DFT results

compound	functional	new Co–I bond length in the first product [Å]	MBO of the newly formed Co–I bond in product 1	Hirshfeld charge of Co in the first product [e]
bimolecular gas-phase exchange CoCl2 + AlI3 → CoClI + AlClI2	ωB97X-D3(BJ)	2.40	1.27	0.38